Compound  Space group  Case  Method  Result
In2GaAlO6  R3  +3% uniaxial strain along [11-20], other dimensions held  HSE06@PBE  computed smallest direct gap 3.508 eV
CaTaO3  Pm-3m  -0.75% uniaxial strain along [110]  PBE  density of electronic states g(E) within roughly 0.2 eV on either side of the Fermi level 0.226 states/eV per atom